First-principles data

## monoclinic CuRh2O4H (P21/m, No. 11)
r2SCAN+D4 results
net magnetization: 0.00 μB/atom

## rhombohedral Mg2Ca6As2Te5 (R-3m, No. 166)
DFT-HSE06 results
calculated Eg: 2.08 eV

## hexagonal CaLi2OS (P63/mmc, No. 194)
r2SCAN+rVV10 results
bulk modulus: 64 GPa

## Mg11Zn4TiS16 (I4/mmm), (103) surface
DFT-r2SCAN results
surface formation energy: 0.61 J/m^2

## tetragonal Ta8CsB2Te8 (P4/m, No. 83)
DFT-r2SCAN results
modulus of elasticity in shear: 13 GPa
Young's modulus of elasticity: 35 GPa

## cubic BiTlCs2Se3 (P213, No. 198)
r2SCAN+rVV10 results
ΔHf: -0.93 eV per atom

## fcc mercury
DFT-r2SCAN results
mass density: 12.10 g/cm3
cohesive energy (E_coh): 0.45 eV per atom
D(EF): 0.315 per eV per atom
experimental value: Hg (solid, R-3m): density = 14.193 g/cm³ (234.35 K), cohesive energy = 68 kJ/mol, or 0.705 eV per atom

## Hf8Ge3Si5O32 (P-4)
DFT-r2SCAN results
V/N: 9.9 Å^3/atom

## La2NiCl4 (I4/m), no spin
r2SCAN+rVV10 results
calculated Eg: 0.00 eV

## SrIr4Al2Si2 (P4/nmm)
DFT-r2SCAN results
bulk modulus: 157 GPa

## beta-tantalum oxynitride (P21/c, No. 14)
DFT-r2SCAN results
modulus of elasticity in shear: 142 GPa
Young's modulus of elasticity: 366 GPa

## cubic CuTa7C8 (Fm-3m, No. 225)
DFT-r2SCAN results
ΔHf: -0.40 eV per atom

## orthorhombic IrHfAgS4 (Ima2, No. 46)
r2SCAN+rVV10 results
calculated direct band gap: 1.15 eV

## tetragonal InMg2AgTe4 (I-42m, No. 121)
r2SCAN+rVV10 results
mass density: 4.86 g/cm3
formation energy with respect to competing phases: 9 meV per atom
cohesive energy (E_coh): 3.10 eV per atom

## triclinic PtBa3O4 (P-1, No. 2)
DFT-r2SCAN results
ΔHf: -2.33 eV per atom

## rhombohedral tin telluride, elements: metals
r2SCAN+rVV10 results
lowest antisite pair formation energy: 1.58 eV

## Sc3Ti4WTc4Ru4 (Fm-3m), (111) surface
DFT-r2SCAN results
surface formation energy: 2.47 J/m^2

## monoclinic Ga2CaSrLi2N4 (P21/c, No. 14)
DFT-r2SCAN results
V/N: 12.4 Å^3/atom

## cubic InTaRu2 (Fm-3m, No. 225)
r2SCANh results
calculated Eg: 0.36 eV

## orthorhombic Al2DySmO6 (Pmn21, No. 31)
DFT-r2SCAN results
modulus of elasticity in shear: 125 GPa
Young's modulus of elasticity: 312 GPa

## cubic BiBaCsTeO6 (F-43m, No. 216)
DFT-r2SCAN results
net magnetization: 0.00 μB/atom

## cubic La3CBi (Pm-3m, No. 221)
r2SCAN+rVV10, harmonic results
softest optical mode frequency at the Γ point (r2SCAN, negative for an unstable mode): 76 cm⁻¹
maximum Γ-point phonon frequency ω_max (r²SCAN, no non-analytic term correction): 260 cm⁻¹
minimum r2SCAN phonon frequency at cell-doubling zone-boundary points (negative if imaginary): -21 cm⁻¹
largest imaginary phonon frequency (r2SCAN, given as negative, 0 if none): -21 cm⁻¹
maximum phonon frequency (r2SCAN): 373 cm⁻¹

## rhombohedral Sc7CuS6 (R-3, No. 148), (3-2-12) surface plane
DFT-r2SCAN results
r2SCAN molecular adsorption energy of NH3: -0.94 eV

## tetragonal Nb4Na2O5Cl2 (I4/mmm, No. 139)
DFT-r2SCAN results
V/N: 15.2 Å^3/atom

## orthorhombic LuHf2Pt3SnGeBi (C2221, No. 20), (100) surface plane
DFT-r2SCAN results
remark: may be polar
surface formation energy: 1.66 J/m^2

## Ni9Pd2B10 (C2/m)
DFT-r2SCAN results
modulus of elasticity in shear: 101 GPa
Young's modulus of elasticity: 266 GPa

## triclinic Ag15B16BrO32 (P1, No. 1)
r2SCANh results
net magnetization: 0.00 μB/atom

## tetragonal PbCaS2 (P4/mmm, No. 123), neutral V_{Pb}
r2SCAN+rVV10 results
change in total cell magnetization due to one vacancy: 0.00 μB

## rhombohedral Ti8PdAs4Te8 (R-3m, No. 166)
DFT-r2SCAN results
mass density: 6.38 g/cm3
formation energy with respect to competing phases: 20 meV per atom
cohesive energy (E_coh): 4.27 eV per atom
D(EF): 0.49 per eV per atom

## tetragonal Cd2PmF7 (I4/m, No. 87), (114) surface plane
r2SCAN+rVV10 results
surface formation energy: 0.87 J/m^2

## monoclinic Cd3Se2S (Cc, No. 9), Na_{Cd}
the study of a defect (r2SCAN+rVV10, against HSE06's band edges, with one trapped carrier's self-interaction removed) results
energy of formation of the defect with the Fermi energy at the gap centre, in the growth limit that favours it: 0.68 eV

## trigonal SrAs2O6 (P-31m, No. 162)
DD-r2SCANH with spin-orbit coupling results
Eg^dir − Eg (DD-r2SCANH): 0.25 eV